DFT results

formula; symmetry; system; method; remark; result
EtSH adsorbed on bare Co(0001); -; coverage 1.19 per nm², reacted: split into C2H5S (on Co) and H (on Co), 1 S-H bond opened; r2SCAN+rVV10; "this method missed its lab check; other products may be lower"; E_ads for reactive adsorption from the gas phase (negative if exothermic) -2.49 eV
hydroxylated (1-102)-oriented α-Al2O3 slab with 4.1 singly coordinated and 4.1 bridging OH groups per nm²; -; "surface Al atom (bonded to 5 O, and to Cl of the adsorbate; 1.7 Å below the adsorbate-free surface's top heavy atom; one of 2 alike) beside the adsorbed product of the step O-H* + HfCl4 → O-HfCl3* + HCl, coverage 0.82 per nm²"; r2SCAN ΔSCF on r2SCAN+rVV10 geometries; "its lab check passed, but had no case like this; its calibration, in a metal, may not carry over; the product may have lower forms"; Al 2p3/2 core-electron binding energy (CEBE) from the adsorbate-free substrate's vacuum level on a scale anchored to one measured line 79.12 eV
free-standing (010) slab of monoclinic (P21/c) ZrO2 with 6 cation layers; -; 1×2 cell, bare; r2SCAN+rVV10; "the same calculation in HSE06 missed its lab check; the k-mesh can miss a band edge"; ionisation energy from the bulk band edge (mean of both faces) 8.09 eV
La-doped HfO2/SiO2 bilayer on the Si(001) substrate; -; "Si atom (bonded to 1 O at 1.73 Å and 2 Si at 2.40 Å; 0.0 Å from the defect's centre; 0.2 Å into the Si from the Si/SiO2 interface at the channel's upper face) at a Si dangling bond (backed by two Si and one O) (charge -1; 0.2 Å into the Si from the Si/SiO2 interface at the channel's upper face) in a stack"; r2SCAN ΔSCF on HSE06 geometries; "atoms' shifts narrowly missed their lab check; one small model of the interface; the frozen core made Si's shifts 12% too large in test molecules"; XPS binding-energy shift of Si 2p from the same atom's defect-free value -1.67 eV
a 2-atom Cu cluster on Si(100)-(2×1), with one OH and one H on each dimer, and every OH on the same side of the row; -; lowest form found, unreacted with the surface; rev-vdW-DF2; "the same calculation in r2SCAN+rVV10 missed its lab check; an atom lies within the surface; includes the cost of raising sunken adatoms to the surface"; "−E_form per atom of the adsorbed cluster, relative to isolated adatoms (positive = stable) 0.39 eV; binding energy of one atom to the rest of the adsorbed cluster, relative to an isolated adatom (positive if bound) 0.78 eV"
amorphous SiO2 with 4.1 OH per 100 Å² of surface; -; "reaction C4H11O2Si* + H* → C4H10 + H2O2Si* at a full inhibitor layer of butyltrihydroxysilane (bound by Si(nBu)(OH)3 + H* → SiC4H11O2* + H2O; 2.8 per nm²), 1.45 nm² cell"; transition-state theory on rev-vdW-DF2//r2SCAN+rVV10; "r2SCAN+rVV10 missed its lab check on layers' densities and losses; a higher saddle may lie on the way; one patch of a glass that a learned potential made; the slab has a lower form; with estimated vibrations"; base-10 logarithm of the forward rate constant in s⁻¹ at 250 °C -10.8
clean W(110) surface; -; "C atom (bonded to H and 2 C, and to 2 W of the surface; C-C 1.44 to 1.45 Å, C-surface W 2.56 to 2.57 Å) of intact adsorbed PhSH, coverage 0.88 per nm²"; r2SCAN ΔSCF on r2SCAN+rVV10 geometries; "not checked against measurements; at best metastable, as a reacted form is lower"; "core-level C 1s binding-energy shift (relative to C bonded to H and 2 C in gaseous PhSH, 1.39 and 1.39 Å from its heavy neighbours, after adding the adsorbate-free surface's work function) -0.75 eV; initial-state part of the C 1s shift (relative to C bonded to H and 2 C in gaseous PhSH, 1.39 and 1.39 Å from its heavy neighbours, after adding the adsorbate-free surface's work function) 1.96 eV; final-state (screening) part of the C 1s shift (relative to C bonded to H and 2 C in gaseous PhSH, 1.39 and 1.39 Å from its heavy neighbours, after adding the adsorbate-free surface's work function) -2.71 eV"
the gas-phase reaction Hhfac → CF3CCC(CF3)O + H2O; -; Hhfac: hexafluoroacetylacetone (enol), hfac: hexafluoroacetylacetonate; r2SCAN-D4//PBE0-D3(BJ); not checked against measurements; enthalpy change for the reaction at 298 K 228.8 kJ/mol
gas-phase dissociative ionization e⁻ + tBuCHO → (CH3)2CCHO + CH3⁺ + 2 e⁻; -; parent molecule: 2,2-dimethylpropanal; B2GP-PLYP-D3(BJ)//ωB97X-D3(BJ); this method's mean absolute error is over its lab check's limit; thermochemical threshold at 0 K 12.88 eV
gas-phase dissociation PtMe2(cod)⁺ → PtMe(cod)⁺ + CH3; -; cod: 1,5-cyclooctadiene; ωB97M-V//ωB97X-D3(BJ); not checked against measurements; dissociation energy at 0 K 1.36 eV
BaMo3Se3; P63/m; r2SCAN structure; r2SCAN+SOC + Boltzmann transport with a constant mean free path; "the same calculation in r2SCAN missed its lab check; the mean Hall coefficient's sign depends on the scattering that is assumed; may not be converged; so anisotropic that a polycrystal's value can lie far from the mean"; "ordinary Hall coefficient R0 at 295 K in a weak field parallel to a (negative for electron-like carriers) -7.35 ×10⁻¹⁰ m³/C; weak-field ordinary Hall constant at 295 K for a c-axis field (positive if hole-like) -18.2 ×10⁻¹⁰ m³/C; orientationally averaged weak-field ordinary Hall coefficient at 295 K -11.0 ×10⁻¹⁰ m³/C"
the aqueous equilibrium [Ga(H2O)6]³⁺ + C2H3N3 ⇌ [Ga(C2H3N3)(H2O)5]³⁺ + H2O; -; ligand, in any protonation state: 1,2,4-triazole; ωB97M-V/SMD//B3LYP-D4 with no outer waters; "this method missed its lab check; the method's mean absolute error on like measurements is 8.1 log units"; "log K for binding at 25 °C 2.3; standard reaction free energy ΔG° at 25 °C -13.2 kJ/mol"
cyclo[C(C(C)(CH2))CCC(CH3)(O)CHCH] adsorbed on Ru(10-11); -; -; rev-vdW-DF2; -; "nearest-neighbour C_ads–Ru_surf distance 2.08 angstrom; nearest-neighbour O_ads–Ru_surf distance 2.04 angstrom; longest carbon-carbon bond length in the adsorbate 1.54 angstrom; d_C–O of the adsorbed species 1.47 angstrom"
amorphous In-Ga-Zn oxide (In:Ga:Zn = 4:2:3); -; "Zn atom (bonded to 5 O; to 4 O without the defect; 2.58 Å from the defect) at interstitial H (charge -1; as a hydroxyl; nearest metals Zn at 2.3 Å, Ga at 2.5 Å, Zn at 2.6 Å, In at 2.8 Å and Zn at 2.9 Å)"; r2SCAN meta-GGA; "not checked against measurements; a learned potential made the glass; it may ionize in a larger cell; metals trap two of the electrons, and in HSE06 such forms are almost never as stable as charge +1; includes a lasting rearrangement of the glass; without the cell's charged background, about 0.2 eV higher per unit of positive charge; with the core hole its sign may differ"; "initial-state Zn 1s core-level binding energy shift relative to the Zn average in the defect-free film -0.19 eV; initial-state Zn 1s core-level shift (CLS) from the same atom's binding energy in the pristine structure -0.50 eV"
H interstitial in amorphous In-Ga-Zn-O (In:Ga:Zn = 2:1:3); -; 162-atom sample no. 3; DD-PBE0 + transition-state theory with r2SCAN prefactors; "a learned potential made the glass; the activation energy is too high, to judge by measurements"; "log D (base 10, D in cm²/s) for the +1 charge state at 100 °C -17.6; log D (base 10, D in cm²/s) for the +1 charge state at 200 °C -14.2; log D (base 10, D in cm²/s) for the +1 charge state at 300 °C -11.9; log D (base 10, D in cm²/s) for the +1 charge state at 400 °C -10.3"
XeF2 on the bare molybdenum (110) surface; -; coverage 0.89 per nm², reacted: split into Xe (on Mo) and 2 × F (on Mo), 2 Xe-F bonds opened; r2SCAN+rVV10; this method missed its lab check; E_ads for reactive adsorption from the gas phase (negative if exothermic) -7.53 eV
metathesis reaction HfF4 + SiH2Cl2 → HfClF3 + SiH2ClF in the gas phase; -; -; ωB97X-D3(BJ); -; "ΔrS(298 K, 1 bar) 16.3 J/(mol K); vibrational zero-point term in ΔrH 1.1 kJ/mol"
TiSi2 (titanium disilicide); Fddd; silver incorporated on the silicon sublattice, with a the shortest axis and c the longest; r2SCAN meta-GGA; -; "Ω_rel (supercell size: 192 sites) 8.8 Å³; shortest defect–Si distance 2.58 angstrom; Bader net charge of the silver atom forming the defect -0.58 e"
gas-phase reaction IrCp(cod) + H2 → IrH(cod) + CpH; -; cod: 1,5-cyclooctadiene; CCSD(T)//PBE0-D3(BJ); not checked against measurements; ΔH(298 K) of reaction 240.3 kJ/mol
Pb2ZrTiO6 (PZT 50/50); R3m; copper interstitial defect; r2SCAN meta-GGA; "the spin is unsure; a lower state may be missing"; "number of unpaired electrons in the +3 charge state 0.0; number of unpaired electrons in the +2 charge state 1; number of unpaired electrons in the +1 charge state 0.0; number of unpaired electrons in the -1 charge state 0.0; on-site magnetic moment of Cu in the +2 charge state, integrated over the PAW sphere 0.55 Bohr magnetons"
La2O3 (lanthana); P-3m1; A-type structure, in shear on (11-20) along [0001], other stresses relaxed; r2SCAN meta-GGA; "not checked against measurements; the indices depend on the axes' setting, which may be turned 180° about c from the usual one"; engineering shear strain γ at the ideal shear strength 35 %
isolated neutral Rb–Lu atom pair; -; lowest electronic state found; scalar-relativistic r2SCAN; -; "HOMO energy at 0.35 Å -2.97 eV; HOMO energy at 0.4 Å -2.89 eV; HOMO energy at 0.45 Å -3.05 eV; HOMO energy at 0.5 Å -3.00 eV; HOMO energy at 0.6 Å -3.65 eV; HOMO energy at 0.7 Å -3.68 eV"
underdense amorphous InGaZnO4 of density 5.24 g/cm³; -; "In atom (bonded to 5 O; 3.50 Å from the defect) at interstitial H (charge +1; as a hydroxyl; nearest metals Zn at 2.4 Å, In at 2.6 Å, Zn at 2.6 Å, Zn at 2.8 Å and In at 2.9 Å)"; r2SCAN meta-GGA; "such values missed their lab check, which had only other elements; a learned potential made the glass; the sign means little, as η is near 1"; "¹¹⁵In quadrupole coupling C_Q (eQV_zz/h) -213 MHz; asymmetry parameter of the nuclear quadrupole interaction 0.99"
outward migration of carbon at Rh(100); -; 1.7 C atoms/nm², from its most stable site 2.15 to 4.3 Å deep to that up to 2.15 Å deep; RPBE on rescaled rev-vdW-DF2 geometries; -; Ea (overall, without ZPE) 1.62 eV